| Compound | Symmetry | System | Method | Result |
|---|---|---|---|---|
| Ba₄Ge₃O₁₀ | I4/mmm | uniaxial strain ε = +1.5% along [110] | PBEsol | lowest optical phonon at the zone centre (negative if imaginary) 63.51 cm⁻¹ |
| RuRhCdSn | F-43m | - | PBEsol | lowest optical phonon at the zone centre (negative if imaginary) 157.1 cm⁻¹ |
| KLa₂NbO₆ | C2/m | +1% biaxial strain parallel to (001) | r2SCAN | lowest optical phonon at the zone centre (negative if imaginary) 89.46 cm⁻¹ |
| Cd2SnSiP4 | I-42m | - | r2SCAN | lowest optical phonon at the zone centre (negative if imaginary) 68.33 cm⁻¹ |
| NaSbTe₂ | P4mm | - | PET-OMat-S+D3(BJ) (machine-learned potential) | lowest optical phonon at the zone centre (negative if imaginary) -44.73 cm⁻¹ |
| Pb2InTaO6 | P4/mmm | - | PBEsol | lowest optical phonon at the zone centre (negative if imaginary) -160.6 cm⁻¹; mean electronic relative permittivity 6.854; long-wavelength refractive index (mean over directions) 2.618; birefringence (extraordinary less ordinary index) -0.019 |
| HgZn₂SeTe₂ | Imm2 | uniaxial strain ε = +0.5% along [010] | PET-MAD-S 1.6+D3(BJ) (machine-learned potential) | lowest optical phonon at the zone centre (negative if imaginary) 29.82 cm⁻¹ |
| Ir₂NiAu₂ | R3̄m | at the lattice parameters of Ir₂Cu₂Ni | r2SCAN | lowest optical phonon at the zone centre (negative if imaginary) 71.46 cm⁻¹ |
| wurtzite indium nitride | - | uniaxial strain ε = -0.8% along [112̄0] | PBEsol | lowest optical phonon at the zone centre (negative if imaginary) 82.82 cm⁻¹ |
| Be2SnGeSb2As2 | C2 | - | PBEsol | lowest optical phonon at the zone centre (negative if imaginary) 66.63 cm⁻¹ |
| YScO3 | P21/m | - | PBEsol | lowest optical phonon at the zone centre (negative if imaginary) 134.8 cm⁻¹ |
| GaAl3P3Sb | Cm | -1% uniaxial strain along [010] | HISS | lowest optical phonon at the zone centre (negative if imaginary) 71.16 cm⁻¹ |
| ZrTiPbS₂ | Cmcm | - | SevenNet-l3i5 (machine-learned potential) | lowest optical phonon at the zone centre (negative if imaginary) 38.62 cm⁻¹ |
| NiPd₂In₃ | P3̄m1 | at the lattice parameters of Pd₂PtIn₃ | PBEsol | lowest optical phonon at the zone centre (negative if imaginary) 44.63 cm⁻¹ |
| Y₄AsP₂Te | Cmmm | at the lattice parameters of Sc₄AsP₂Te | MACE-MPA-0 (machine-learned potential) | lowest optical phonon at the zone centre (negative if imaginary) 78.74 cm⁻¹ |
| Hf₂InS | R3m | - | PBEsol | lowest optical phonon at the zone centre (negative if imaginary) 79.49 cm⁻¹; resistivity from phonons at 300 K (in the basal plane) 30.00 μΩ cm; resistivity from phonons at 300 K (along c) 95.61 μΩ cm; electron-phonon coupling constant λ 0.505; electrons' mean free path at 300 K 4.407 nm |
| TiTa3Nb2N6 | R32 | - | PBEsol | lowest optical phonon at the zone centre (negative if imaginary) 150.8 cm⁻¹; resistivity from phonons at 300 K (in the basal plane) 31.12 μΩ cm; resistivity from phonons at 300 K (along c) 15.93 μΩ cm; electron-phonon coupling constant λ 0.293; electrons' mean free path at 300 K 7.832 nm |
| SrRu₂O₆ | P3̄1m | +1.6% biaxial strain parallel to (101̄0) | GAM | lowest optical phonon at the zone centre (negative if imaginary) 104.9 cm⁻¹ |
| BaMgB₂O₅ | C2 | - | SevenNet-0+D3(BJ) (machine-learned potential) | lowest optical phonon at the zone centre (negative if imaginary) 106.1 cm⁻¹ |
| Ti₂NbAl₅ | Pmmm | - | HSE12s | lowest optical phonon at the zone centre (negative if imaginary) 167.9 cm⁻¹ |
| L12 FePd₃ | Pm3̄m | under an applied pressure of 7.5 GPa | MACE-MPA-0 (machine-learned potential) | lowest optical phonon at the zone centre (negative if imaginary) 144.6 cm⁻¹ |
| Mg₂Cd₂HgTe₅ | R3m | - | HSE06 | lowest optical phonon at the zone centre (negative if imaginary) 19.91 cm⁻¹ |
| CdAl₂S₄ (cadmium thioaluminate) | P4̄2m | at the lattice parameters of MgAl₂S₄ | MACE-MPA-0 (machine-learned potential) | lowest optical phonon at the zone centre (negative if imaginary) 76.02 cm⁻¹ |
| CsK₂InCl₆ | R3 | ε_biax = +2% in the (0001) plane, all other strains zero | PBEsol | lowest optical phonon at the zone centre (negative if imaginary) 39.31 cm⁻¹; mean electronic relative permittivity 2.510; long-wavelength refractive index (mean over directions) 1.584; birefringence (extraordinary less ordinary index) -0.008 |
| Mg₃BN₃ (magnesium boron nitride) | P4/mmm | initial structure: P4/mmm | PET-OMat-S (machine-learned potential) | lowest optical phonon at the zone centre (negative if imaginary) 149.2 cm⁻¹; mean lattice thermal conductivity at 300 K 13.80 W/(m K); lattice thermal conductivity across the c axis at 300 K 15.75 W/(m K); lattice thermal conductivity along the c axis at 300 K 9.909 W/(m K); mean lattice thermal conductivity at 300 K with a single isotope of each element 14.20 W/(m K) |
| Mg3ScGaO6 | R3m | - | r2SCAN+D3(BJ)-ATM | lowest optical phonon at the zone centre (negative if imaginary) 78.73 cm⁻¹; mean electronic relative permittivity 3.325; long-wavelength refractive index (mean over directions) 1.823; birefringence (extraordinary less ordinary index) -0.060 |
| Ti₃Ru₃GeSi₂ | P6̄2m | - | PET-OMat-S (machine-learned potential) | lowest optical phonon at the zone centre (negative if imaginary) 70.49 cm⁻¹ |
| HfZr3Hg2 | P4mm | - | PET-OMAD-S (machine-learned potential) | lowest optical phonon at the zone centre (negative if imaginary) 59.98 cm⁻¹ |
| In₃BN₂P₂ | P3m1 | - | MACE-MPA-0 (machine-learned potential) | lowest optical phonon at the zone centre (negative if imaginary) 34.96 cm⁻¹ |
| Sc₂SbBi | P6₃/mmc | under an applied pressure of 4 GPa | LDA | lowest optical phonon at the zone centre (negative if imaginary) 64.98 cm⁻¹ |
| Nb2GaC MAX phase | P63/mmc | +1.5% biaxial strain in the (0001) plane, other dimensions held | MACE-MPA-0 (machine-learned potential) | lowest optical phonon at the zone centre (negative if imaginary) 78.52 cm⁻¹ |
| AgCuHfSe₃ | Cmcm | - | PBEsol | lowest optical phonon at the zone centre (negative if imaginary) 35.31 cm⁻¹ |